First-principles data

Calculations on ZrPt6Ag (Amm2, No. 38) with EAM (force field) yield a bulk modulus B of 191 GPa. With WC, we obtain for Au (Fm-3m) a bulk modulus B of 166 GPa. Experiment gives Au (Fm-3m) a bulk modulus of 173.2 GPa (300 K).